According to r2SCAN+rVV10, W substituting for Mo in TaMoS4 (P-6m2) (1 in 4) has a substitution energy of 0.2 eV. At the PBEsol level, Te substituting for Se in Rh3Pb2Se2 (R-3m) (1 in 8) shows a substitution energy of 0.5 eV. At the PBEsol level, a Zr substitutional on Y (Zr_Y) in YGe3 (C2/c) (1 out of 8) shows a substitution energy of 0.3 eV. According to LDA, Si substituting for Ga in GaAlN2 (Pmn21) (1 in 8) (remark: doubtful: it includes the strain energy of another functional's geometry) has a substitution energy of 0.6 eV. At the r2SCAN level, a C substitutional on N (C_N) (next to 1 In and 5 Sc) in Sc3InN4 (P4/mmm) (1 out of 16) shows a substitution energy of 3.9 eV. According to r2SCAN+D4, Zn substituting for Ga in Th2Ga (I4/mcm) (1 in 8) has a substitution energy of 0.8 eV. According to LDA, a Zn substitutional on In (Zn_In) (site 1 of 3) in In7PAs6 (R3) (1 out of 14) (remark: doubtful: it includes the strain energy of another functional's geometry) has a substitution energy of 0.7 eV. At the PBE level, Sb substituting for Sn in Cu2ZnSnS4 (I-4) (1 in 4) shows a substitution energy of 1.1 eV. At the PET-MAD-S 1.6 (machine-learned potential) level, a Pb substitutional on Ba (Pb_Ba) in orthorhombic barium titanate (1 out of 8) shows a substitution energy of 4.4 eV. At the PBE level, a N substitutional on O (N_O) in cuprite cuprous oxide (1 out of 8) (remark: doubtful: it includes the strain energy of another functional's geometry) shows a substitution energy of 2.5 eV. According to r2SCAN, Bi substituting for Pb in rock-salt PbTe (Fm-3m) (1 in 16) (remark: doubtful: it includes the strain energy of another functional's geometry) has a substitution energy of 1.2 eV. According to PBEsol, a Co substitutional on Pt (Co_Pt) in PtNiSi2 (P4mm) (1 out of 8) has a substitution energy of -0.2 eV. At the SevenNet-0+D3(BJ) (machine-learned potential) level, a Na substitutional on Mg (Na_Mg) (site 3 of 3) in Mg5ZnO6 (Cmmm) (1 out of 20) shows a substitution energy of 2.7 eV. At the PBE level, Si substituting for Al in GaAlNP (R3m) (1 in 7) shows a substitution energy of 2.1 eV. According to r2SCAN, a C substitutional on N (C_N) in w-boron nitride (1 out of 18) has a substitution energy of 4.7 eV. At the PET-OMat-S (machine-learned potential) level, a B substitutional on C (B_C) in zinc-blende silicon carbide (1 out of 27) shows a substitution energy of 2.1 eV. At the PET-OMat-S (machine-learned potential) level, an Al substitutional on Zn (Al_Zn) (site 2 of 4) in CdZn2S3 (P3m1) (1 out of 12) shows a substitution energy of 0.1 eV. At the MACE-MPA-0 (machine-learned potential) level, Sb substituting for Si (site 2 of 2) in V6Ni16Si7 (Fm-3m) (1 in 7) shows a substitution energy of 2.7 eV. According to r2SCAN, a Hf substitutional on Nb (Hf_Nb) in Zr2TaNbN4 (Pmm2) (1 out of 4) (remark: doubtful: two programs disagree under PBEsol) has a substitution energy of -1.2 eV. At the PBE level, a Pb substitutional on Ga (Pb_Ga) in a sheet of gallium selenide (+2% in-plane biaxial strain, 1 in 18 substituted) (remark: doubtful: it includes the strain energy of another functional's geometry) shows a substitution energy of 1.7 eV. At the PET-OMAD-S (machine-learned potential) level, an In substitutional on Ga (In_Ga) in CuPt-ordered GaAlAs2 (1 out of 7) shows a substitution energy of 0.3 eV. According to PBE, a S substitutional on C (S_C) in B1 hafnium carbide (1 out of 27) has a substitution energy of -0.7 eV. According to PBE, a Te substitutional on Br (Te_Br) in rock-salt lithium bromide (Fm-3m) (1 out of 16) (remark: doubtful: it includes the strain energy of another functional's geometry) has a substitution energy of 3.3 eV. At the PET-OMat-S (machine-learned potential) level, N substituting for S in CdMgSSe (Pmm2) (1 in 8) shows a substitution energy of 2.9 eV.